With r²SCAN, we obtain for the P_O defect in alpha-alumina (C2-symmetric defect with net charge 0) a mean separation of the defect's phosphorus atom from 2 neighbouring aluminum atoms of 2.105 Å and a net μ_spin of 1 Bohr magnetons.